{"compound": "tetragonal SrMnZnP", "space_group": "P4/nmm, tetragonal", "method": "HSE06", "remark": "doubtful", "mean atomic volume [Å^3/atom]": 23.9}